Computed values

* pristine p(2×2)-reconstructed Si0.5Ge0.5(100) slab with tilted dimers after Br adsorption at 13.1 per nm², removal of one surface atom as GeBr2(g), 1.23 nm^2 surface supercell: HSE06//r²SCAN+rVV10 (remark: not checked against measurements; a rebuilt layer, which a real surface needn't reach; an upper bound; one random arrangement of the alloy) removal energy (at the easiest site found, with any ligands taken from the surface) 0.52 eV
* initially bare Au(111), after adsorbing 10.3 O per nm², removal of one surface atom as Au(g), 0.87 nm² cell: r²SCAN+rVV10 (remark: not checked against measurements; a rebuilt layer, which a real surface needn't reach; an upper bound) removal energy (at the easiest site found, with any ligands taken from the surface) 4.05 eV
* clean (2×2) adatom-reconstructed Si(111) surface, with rest atoms, after uptake of 2.6 F atoms/nm², removal of one surface atom as SiF2(g), 1.53 nm^2 surface supercell: HSE06//r²SCAN+rVV10 (remark: not checked against measurements; a rebuilt layer, which a real surface needn't reach; an upper bound) removal energy (at the easiest site found, with any ligands taken from the surface) 3.81 eV
* clean (110) surface of rutile-phase GeO2 following HCl adsorption to a coverage of 5.6 molecules/nm², removal of one surface atom as H2O(g), 1.07 nm^2 surface supercell: RPBE//r²SCAN+rVV10 (remark: not checked against measurements; an upper bound; sensitive to the slab's thickness) removal energy (at the easiest site found, with any ligands taken from the surface) 0.63 eV
* Ge(111), with one Cl on each top Ge atom, after adsorbing 9.6 Cl per nm², removal of one surface atom as GeCl4(g), 1.25 nm² cell: r²SCAN+rVV10 (remark: not checked against measurements; a rebuilt layer, which a real surface needn't reach; an upper bound) removal energy (at the easiest site found, with any ligands taken from the surface) 2.23 eV
* initially bare Rh(100), after adsorbing 0.9 Cl per nm², removal of one surface atom as Rh(g), 1.15 nm² cell: rev-vdW-DF2//r²SCAN+rVV10 (remark: not checked against measurements; an upper bound) removal energy (at the easiest site found, with any ligands taken from the surface) 6.60 eV
* initially bare InP(110), after adsorbing 16.3 O per nm², removal of one surface atom as PO(g), 1.47 nm² cell: HSE06//r²SCAN+rVV10 (remark: not checked against measurements; a rebuilt layer, which a real surface needn't reach; an upper bound) removal energy (at the easiest site found, with any ligands taken from the surface) 5.88 eV
* rearranged bare C54-TiSi2(001) carrying 15.3 adsorbed N per nm², removal of one surface atom as Ti(g), 1.57 nm^2 surface supercell: rev-vdW-DF2//r²SCAN+rVV10 (remark: not checked against measurements; a rebuilt layer, which a real surface needn't reach; an upper bound) removal energy (at the easiest site found, with any ligands taken from the surface) 7.97 eV
* initially bare NiSi(010), in the setting Pnma, whose b is the shortest axis, after adsorbing 0.9 O per nm², removal of one surface atom as NiO(g), 1.13 nm² cell: r²SCAN+rVV10 (remark: not checked against measurements; a rebuilt layer, which a real surface needn't reach; an upper bound; the starting surface has a lower form) removal energy (at the easiest site found, with any ligands taken from the surface) 7.83 eV
* SrO-terminated tetragonal SrTiO3(001), initially clean, with 14.9 HF nm⁻² adsorbed, removal of one surface atom as H2O(g), 1.21 nm^2 surface supercell: RPBE//r²SCAN+rVV10 (remark: not checked against measurements; a rebuilt layer, which a real surface needn't reach; an upper bound) removal energy (at the easiest site found, with any ligands taken from the surface) 0.41 eV
* NbN(100), initially unterminated, after 10.3 N/nm² were exchanged for 3 F each, removal of one surface atom as NbF5(g), 0.78 nm^2 surface supercell: RPBE//r²SCAN+rVV10 (remark: not checked against measurements; a rebuilt layer, which a real surface needn't reach; an upper bound; the slab may be too thin) removal energy (at the easiest site found, with any ligands taken from the surface) 1.68 eV
* initially clean Ta(110) after adsorption of 6.5 O atoms per nm², removal of one surface atom as Ta(g), 0.92 nm^2 surface supercell: RPBE//r²SCAN+rVV10 (remark: not checked against measurements; an upper bound) removal energy (at the easiest site found, with any ligands taken from the surface) 7.78 eV
* H-covered 4H-SiC(000-1) face (H:C = 1:1 in the top layer) after 12.2 H per nm² are replaced by F, removal of one surface atom as SiF4(g), 0.98 nm^2 surface supercell: r²SCAN+rVV10 (remark: not checked against measurements; a rebuilt layer, which a real surface needn't reach; an upper bound; its electronic state is in doubt; on the hexagonally stacked one of this polytype's two terraces) removal energy (at the easiest site found, with any ligands taken from the surface) 8.72 eV
* W(110), with half a layer of O in threefold hollows (2×1), after adsorbing 14.2 Cl per nm², removal of one surface atom as WO2Cl2(g), 1.13 nm² cell: r²SCAN+rVV10 (remark: not checked against measurements; a rebuilt layer, which a real surface needn't reach; an upper bound) removal energy (at the easiest site found, with any ligands taken from the surface) 1.79 eV
* AlN(10-10) (one OH per top Al, one H per top N) after HCl adsorption of 8.6 nm⁻², removal of one surface atom as NH3(g), 0.93 nm^2 surface supercell: r²SCAN+rVV10 (remark: not checked against measurements; a rebuilt layer, which a real surface needn't reach; an upper bound; the starting surface has a lower form) removal energy (at the easiest site found, with any ligands taken from the surface) 1.78 eV
* hydroxylated α-Al2O3(1-102), with 4.1 terminal OH and 4.1 bridging OH per nm², after adsorbing 6.6 HF per nm², removal of one surface atom as H2O(g), 1.22 nm^2 surface supercell: r²SCAN+rVV10 (remark: not checked against measurements; a rebuilt layer, which a real surface needn't reach; an upper bound; the starting surface has a lower form) removal energy (at the easiest site found, with any ligands taken from the surface) 0.80 eV